Simulation summary

At the r2SCAN+rVV10 level, a single C adatom on Os(0001) shows a minimum adatom–Os distance in the ground-state adsorption geometry of 1.96 Å, a height h at the preferred adsorption site, above the top atom of the clean surface of 1.08 Å, a Bader charge in the ground-state adsorption site of -0.76 e, a magnitude of the adatom's Hirshfeld magnetic moment (spin only) at the lowest-energy site of 0.00 Bohr magnetons and an energy of the hcp hollow relative to the fcc hollow of -0.717 eV.